| crystal | symmetry | case | method | remark | result |
|---|---|---|---|---|---|
| Se1 Ti1 | P63/mmc, No. 194 | uniaxial [0001] strain of +1%, laterally clamped | DFT-PBEsol | - | nearest-neighbor distance averaged over all atoms 2.583 Å; shortest center-to-vertex distance in the Se coordination polyhedron 2.583 Å; maximum distance from Se to its first-shell neighbors 2.583 Å |
| Ga2 S1 Se2 | I41md, No. 109 | - | DFT-r2SCAN | doubtful: two programs disagree under PBEsol | nearest-neighbor distance averaged over all atoms 2.306 Å |
| In3AlP4 | R3m | +2.25% shear strain between [11-20] and [0001] | DFT-PBEsol | - | nearest-neighbor distance averaged over all atoms 2.468 Å; shortest center-to-vertex distance in the P coordination polyhedron 2.358 Å; maximum distance from P to its first-shell neighbors 2.556 Å |
| ordered CdMnSe0.5Te1.5 | P3m1, No. 156 | lattice parameters set to Cd2Zn2SeTe3 values | DFT-r2SCAN | - | nearest-neighbor distance averaged over all atoms 2.673 Å; average nearest-neighbor distance at the 4-coordinate Mn site 2.662 Å |
| ordered Hg0.125Zn0.875S0.75Te0.25 | P3m1, No. 156 | under biaxial strain of +3% in the (0001) plane, other dimensions fixed | DFT-r2SCAN | - | nearest-neighbor distance averaged over all atoms 2.414 Å; shortest center-to-vertex distance in the Te coordination polyhedron 2.594 Å; maximum distance from Te to its first-shell neighbors 2.674 Å |
| Hf1 O3 Sn1 | P21/m, No. 11 | lattice parameters set to PbHfO3 values | DFT-r2SCAN | - | nearest-neighbor distance averaged over all atoms 2.126 Å; average nearest-neighbor distance at the 4-coordinate Sn site 2.277 Å |
| TiNbAs | P4/nmm | on the lattice of ScNbAs | DFT-r2SCAN | - | nearest-neighbor distance averaged over all atoms 2.701 Å; average nearest-neighbor distance at the 5-coordinate Ti site 2.765 Å |
| Al2 C2 Hf1 Sc3 | P3m1, No. 156 | lattice parameters set to Sc3HfSn2C2 values | DFT-r2SCAN | - | nearest-neighbor distance averaged over all atoms 2.489 Å; average nearest-neighbor distance at the 12-coordinate Al site 3.240 Å |
| Ag3 P1 S4 | P-43m, No. 215 | under biaxial strain of +1.5% in the (111) plane, other dimensions fixed | DFT-HSE06 | - | nearest-neighbor distance averaged over all atoms 2.265 Å; shortest center-to-vertex distance in the Ag coordination polyhedron 2.598 Å; maximum distance from Ag to its first-shell neighbors 2.628 Å |
| ordered In0.25Al0.75Sb0.25As0.75 | P3m1, No. 156 | lattice parameters set to GaAl3SbAs3 values | DFT-r2SCAN | - | nearest-neighbor distance averaged over all atoms 2.469 Å; average nearest-neighbor distance at the 4-coordinate In site 2.566 Å |
| N1 Ta2 | P63/mmc, No. 194 | lattice parameters set to Mo2N values | DFT-r2SCAN | - | nearest-neighbor distance averaged over all atoms 2.154 Å; average nearest-neighbor distance at the 3-coordinate Ta site 2.154 Å |
| C2 Sc3 | R-3m, No. 166 | lattice parameters set to Sc3N2 values | DFT-r2SCAN | - | nearest-neighbor distance averaged over all atoms 2.171 Å; average nearest-neighbor distance at the 6-coordinate C site 2.231 Å |
| Bi1 Ca1 I6 K1 | P312, No. 149 | under biaxial strain of +1.6% in the (0001) plane, other dimensions fixed | DFT-r2SCAN | - | nearest-neighbor distance averaged over all atoms 3.172 Å; shortest center-to-vertex distance in the Bi coordination polyhedron 3.112 Å; maximum distance from Bi to its first-shell neighbors 3.112 Å |
| Lu1 Mg1 N1 S1 | P4/mmm, No. 123 | lattice parameters set to MgScNS values | DFT-r2SCAN | - | nearest-neighbor distance averaged over all atoms 2.370 Å; average nearest-neighbor distance at the 6-coordinate Lu site 2.431 Å |
| Hg2 Mg1 S3 | Immm, No. 71 | lattice parameters set to MgCd2S3 values | DFT-PBEsol | - | nearest-neighbor distance averaged over all atoms 2.631 Å; average nearest-neighbor distance at the 6-coordinate Hg site 2.699 Å |
| Pt1 Se1 Te1 | P-3m1, No. 164 | uniaxial [1-100] strain of -2.25%, laterally clamped | r²SCAN+D3(BJ) | - | nearest-neighbor distance averaged over all atoms 2.588 Å; shortest center-to-vertex distance in the Te coordination polyhedron 2.646 Å; maximum distance from Te to its first-shell neighbors 2.659 Å |
| stannite-type Cu2HgGeTe4 | - | lattice parameters set to Cu2HgSiTe4 values | DFT-r2SCAN | - | nearest-neighbor distance averaged over all atoms 2.592 Å; average nearest-neighbor distance at the 4-coordinate Ge site 2.623 Å |
| Al2 As3 Bi3 In4 | P3m1, No. 156 | lattice parameters set to In4Al2As3Sb3 values | DFT-r2SCAN | - | nearest-neighbor distance averaged over all atoms 2.650 Å; average nearest-neighbor distance at the 4-coordinate Bi site 2.780 Å |
| MgAu2O4 | I41/a | - | DFT-r2SCAN | doubtful: two programs disagree under PBEsol | nearest-neighbor distance averaged over all atoms 2.024 Å |
| Al2 Mg1 Se4 | I-42m, No. 121 | under biaxial strain of +3% in the (001) plane, other dimensions fixed | DFT-r2SCAN | - | nearest-neighbor distance averaged over all atoms 2.463 Å; shortest center-to-vertex distance in the Mg coordination polyhedron 2.597 Å; maximum distance from Mg to its first-shell neighbors 2.597 Å |
| ordered GaP0.2As0.6Sb0.2 | Imm2, No. 44 | lattice parameters set to Al5PAs3Sb values | DFT-r2SCAN | - | nearest-neighbor distance averaged over all atoms 2.467 Å; average nearest-neighbor distance at the 4-coordinate Ga site 2.485 Å |
| Mn1 Si4 | Im-3m, No. 229 | lattice parameters set to MnGe4 values | DFT-PBEsol | - | nearest-neighbor distance averaged over all atoms 2.435 Å; average nearest-neighbor distance at the 2-coordinate Si site 2.435 Å |
| GaSbNP | P3m1 | on the lattice of GaAlNP | DFT-r2SCAN | - | nearest-neighbor distance averaged over all atoms 2.123 Å; mean radius of the first coordination shell around the antimony site 2.148 Å |
| Ga2 La1 N5 Sc2 | R-3m, No. 166 | lattice parameters set to YSc2Ga2N5 values | DFT-r2SCAN | - | nearest-neighbor distance averaged over all atoms 2.204 Å; average nearest-neighbor distance at the 6-coordinate La site 2.445 Å |
| CuSeO3 | P-1 | on the lattice of AgSeO3 | rVV10 | - | nearest-neighbor distance averaged over all atoms 1.816 Å; average nearest-neighbor distance at the 4-coordinate Cu site 2.038 Å |
| Cl4 Hg1 Pb2 | C2/m, No. 12 | lattice parameters set to HgPb2Br4 values | DFT-r2SCAN | - | nearest-neighbor distance averaged over all atoms 2.898 Å; mean radius of the first coordination shell around the chlorine site 3.085 Å |
| Cu2 Ge1 S3 | Imm2, No. 44 | uniaxial [001] strain of +2.4%, laterally clamped | DFT-r2SCAN | - | nearest-neighbor distance averaged over all atoms 2.263 Å; shortest center-to-vertex distance in the Cu coordination polyhedron 2.294 Å; maximum distance from Cu to its first-shell neighbors 2.326 Å |
| Co1 Cu1 Ni1 Ta1 | Pmmm, No. 47 | lattice parameters set to TaRuNiCu values | DFT-r2SCAN | - | nearest-neighbor distance averaged over all atoms 2.579 Å; average nearest-neighbor distance at the 12-coordinate Co site 2.658 Å |
| Nb1 O6 Sr2 Zr1 | Pm, No. 6 | lattice parameters set to Sr2ZrTiO6 values | DFT-r2SCAN | - | nearest-neighbor distance averaged over all atoms 2.038 Å; average nearest-neighbor distance at the 5-coordinate Nb site 2.005 Å |
| ordered In0.5Al0.5N | R-3m, No. 166 | under biaxial strain of +3.6% in the (0001) plane, other dimensions fixed | DFT-r2SCAN | - | nearest-neighbor distance averaged over all atoms 2.195 Å; shortest center-to-vertex distance in the In coordination polyhedron 2.335 Å; maximum distance from In to its first-shell neighbors 2.335 Å |
| Au2 Si2 Y1 | I4/mmm, No. 139 | [110]–[001] shear strain: +6.75% | DFT-r2SCAN | - | nearest-neighbor distance averaged over all atoms 2.548 Å; shortest center-to-vertex distance in the Y coordination polyhedron 3.131 Å; maximum distance from Y to its first-shell neighbors 3.408 Å |
| Al2 Cu2 Ir1 Ni1 W2 | P-4m2, No. 115 | lattice parameters set to Ti2IrNiCu2Al2 values | DFT-r2SCAN | - | nearest-neighbor distance averaged over all atoms 2.573 Å; average nearest-neighbor distance at the 14-coordinate W site 2.766 Å |